Task: estimate the r2SCAN+U result for Co₂Fe₃Sb(PO₄)₆ (space group P1).
Answer: ratio of bulk modulus to shear modulus 2.46, longitudinal acoustic velocity 7.72 km s⁻¹, transverse sound velocity 3.97 km s⁻¹, vm 4.44 km s⁻¹, Debye temperature TD 575 K and amorphous limit of the lattice thermal conductivity 1.6 W/m·K

Task: estimate the DFT (r2SCAN) result for Pt₁₂Zn₃Al (space group P4/mmm) (remark: metallic, and in good metals electrons carry most of the heat).
Answer: ratio of bulk modulus to shear modulus 2.91, longitudinal acoustic velocity 4.39 km s⁻¹, transverse sound velocity 2.13 km s⁻¹, vm 2.40 km s⁻¹, Debye temperature TD 291 K and amorphous limit of the lattice thermal conductivity 0.80 W/m·K

Q: What does DFT (r2SCAN) give for ScPt₉In₂ (space group P4/mmm) (remark: metallic, and in good metals electrons carry most of the heat)?
A: The ratio of bulk modulus to shear modulus is 2.82, the longitudinal acoustic velocity is 4.29 km s⁻¹, the transverse sound velocity is 2.11 km s⁻¹, the vm is 2.36 km s⁻¹, the Debye temperature TD is 279 K and the amorphous limit of the lattice thermal conductivity is 0.74 W/m·K.

Q: What does r2SCAN+rVV10 give for Tl2CS3 (space group C2/c)?
A: The ratio of bulk modulus to shear modulus is 2.45, the longitudinal acoustic velocity is 2.28 km s⁻¹, the transverse sound velocity is 1.17 km s⁻¹, the vm is 1.31 km s⁻¹, the Debye temperature TD is 136 K and the amorphous limit of the lattice thermal conductivity is 0.31 W/m·K.

Q: What does r2SCAN+U give for melilite-type Ca₂CoSi₂O₇?
A: The ratio of bulk modulus to shear modulus is 2.83, the longitudinal acoustic velocity is 6.54 km s⁻¹, the transverse sound velocity is 3.21 km s⁻¹, the vm is 3.60 km s⁻¹, the Debye temperature TD is 458 K and the amorphous limit of the lattice thermal conductivity is 1.3 W/m·K.

Q: What does r2SCAN+rVV10 give for C₁₈H₁₂CuIN₆S₂ (space group P1̄)?
A: The ratio of bulk modulus to shear modulus is 2.59, the longitudinal acoustic velocity is 3.12 km s⁻¹, the transverse sound velocity is 1.57 km s⁻¹, the vm is 1.76 km s⁻¹, the Debye temperature TD is 228 K and the amorphous limit of the lattice thermal conductivity is 0.66 W/m·K.

Task: estimate the r2SCAN+rVV10 result for TcSO6F (space group P21/c).
Answer: ratio of bulk modulus to shear modulus 1.14, longitudinal acoustic velocity 3.14 km s⁻¹, transverse sound velocity 2.00 km s⁻¹, vm 2.19 km s⁻¹, Debye temperature TD 277 K and amorphous limit of the lattice thermal conductivity 0.71 W/m·K

Task: estimate the DFT (r2SCAN) result for La(SeO₃)F (space group P2₁/c).
Answer: ratio of bulk modulus to shear modulus 2.43, longitudinal acoustic velocity 4.35 km s⁻¹, transverse sound velocity 2.24 km s⁻¹, vm 2.51 km s⁻¹, Debye temperature TD 302 K and amorphous limit of the lattice thermal conductivity 0.80 W/m·K

Task: estimate the DFT (r2SCAN) result for Sc5Mo2 (space group I4/mmm) (remark: metallic, and in good metals electrons carry most of the heat).
Answer: ratio of bulk modulus to shear modulus 1.73, longitudinal acoustic velocity 5.56 km s⁻¹, transverse sound velocity 3.17 km s⁻¹, vm 3.53 km s⁻¹, Debye temperature TD 375 K and amorphous limit of the lattice thermal conductivity 0.85 W/m·K

Q: What does DFT (r2SCAN) give for YPt₄ZnAl₂ (space group R3̄m) (remark: metallic, and in good metals electrons carry most of the heat)?
A: The ratio of bulk modulus to shear modulus is 2.50, the longitudinal acoustic velocity is 4.30 km s⁻¹, the transverse sound velocity is 2.19 km s⁻¹, the vm is 2.46 km s⁻¹, the Debye temperature TD is 286 K and the amorphous limit of the lattice thermal conductivity is 0.74 W/m·K.

Task: estimate the DFT (r2SCAN) result for Sr₃Pt₂Ga₄ (space group C2/m) (remark: metallic, and in good metals electrons carry most of the heat).
Answer: ratio of bulk modulus to shear modulus 2.24, longitudinal acoustic velocity 3.55 km s⁻¹, transverse sound velocity 1.88 km s⁻¹, vm 2.10 km s⁻¹, Debye temperature TD 216 K and amorphous limit of the lattice thermal conductivity 0.49 W/m·K

Task: estimate the r2SCAN+rVV10 result for K₄BeP₂ (space group R3̄m).
Answer: ratio of bulk modulus to shear modulus 2.25, longitudinal acoustic velocity 4.32 km s⁻¹, transverse sound velocity 2.28 km s⁻¹, vm 2.55 km s⁻¹, Debye temperature TD 240 K and amorphous limit of the lattice thermal conductivity 0.50 W/m·K

Task: estimate the DFT (r2SCAN) result for Tb3WO6(BO3) (space group P63).
Answer: ratio of bulk modulus to shear modulus 2.09, longitudinal acoustic velocity 5.33 km s⁻¹, transverse sound velocity 2.88 km s⁻¹, vm 3.21 km s⁻¹, Debye temperature TD 419 K and amorphous limit of the lattice thermal conductivity 1.2 W/m·K

Task: estimate the DFT (r2SCAN) result for K₂NaGaO₃ (space group Cmme).
Answer: ratio of bulk modulus to shear modulus 1.86, longitudinal acoustic velocity 5.74 km s⁻¹, transverse sound velocity 3.21 km s⁻¹, vm 3.57 km s⁻¹, Debye temperature TD 423 K and amorphous limit of the lattice thermal conductivity 1.1 W/m·K

Q: What does DFT (r2SCAN) give for LaYPd₆ (space group P4/mmm) (remark: metallic, and in good metals electrons carry most of the heat)?
A: The ratio of bulk modulus to shear modulus is 2.43, the longitudinal acoustic velocity is 4.42 km s⁻¹, the transverse sound velocity is 2.28 km s⁻¹, the vm is 2.55 km s⁻¹, the Debye temperature TD is 291 K and the amorphous limit of the lattice thermal conductivity is 0.73 W/m·K.

Q: What does DFT (r2SCAN) give for BaPt₂ZnIn (space group I4̄m2) (remark: metallic, and in good metals electrons carry most of the heat)?
A: The ratio of bulk modulus to shear modulus is 3.93, the longitudinal acoustic velocity is 3.31 km s⁻¹, the transverse sound velocity is 1.44 km s⁻¹, the vm is 1.63 km s⁻¹, the Debye temperature TD is 171 K and the amorphous limit of the lattice thermal conductivity is 0.43 W/m·K.